First-principles data

When V_O at the 180° domain wall parallel to (010) in the polar orthorhombic Pca2₁ phase of HfO2 (with the tetragonal pattern kept and the polar layers in register, at +1% biaxial strain across the polar axis, charge +2, defect at (0.25, 0.75, 0.25) of the non-polar parent's cell, 3-fold O site, one defect per 53 Å² of wall, wall moving with oxygen staying in its cation tetrahedron) is calculated with r²SCAN on r²SCAN+rVV10 geometries (remark: not checked against measurements; the wall slides freely from some places; uncorrected for its images' field, which can attract the wall), the highest overall climb for the wall to pass the defect (easier direction) is 0.843 eV and the highest overall climb for the wall to pass the defect (harder direction) is 0.864 eV.
When Ga-site B paired with Ga-site Sc at the (21-30) 180° domain boundary in GaN (wurtzite) (IDB* with kinks 2.5 u.c. apart, migration step = shift of the existing kinks, q = 0, r1 = (0.333, 0.667, 0), r2 = (-0.667, -0.333, 0) (fractional, nonpolar parent cell), A_wall = 87 Å² per defect) is calculated with PBEsol on r²SCAN+rVV10 geometries (remark: not checked against measurements), the highest overall climb for the wall to pass the defect (easier direction) is 1.416 eV, the highest overall climb for the wall to pass the defect (harder direction) is 1.416 eV and the barrier for the same area of wall without the defect is 1.095 eV.